DFT-PBEsol predicts that rock-salt CsH [Fm-3m] has a mean high-frequency relative permittivity of 3.295.

DFT-PBEsol predicts that KCl has a mean high-frequency relative permittivity of 2.383, a static refractive index n(0) averaged over directions of 1.544 and an extraordinary minus ordinary refractive index of 0.000. Experimentally, it has an electronic permittivity of 2.13 (NaCl structure, square of refractive index) and a refractive index of 1.4904 (sylvite, at 589.33 nm, in air).

DFT-PBE predicts that trigonal Cs2HfF6 [P-3m1] has a mean high-frequency relative permittivity of 2.216, a static refractive index n(0) averaged over directions of 1.489 and an extraordinary minus ordinary refractive index of -0.023.

DFT-PBE predicts that tetragonal Na4MgTe2Br2 [I4/mmm] (remark: doubtful) has a mean high-frequency relative permittivity of 4.966.